DFT results

a-InGaZnO4 cooled at a rate of 270 × 10¹² K/s, In atom (bonded to 6 O at 2.02 to 2.30 Å), quenched, defect-free, sample ID 3
functional: LAK on r²SCAN geometries
remark: such values missed their lab check, which had only other elements; a learned potential made the glass; the sign means little, as η is near 1
¹¹⁵In NMR quadrupolar coupling parameter C_Q: 283 MHz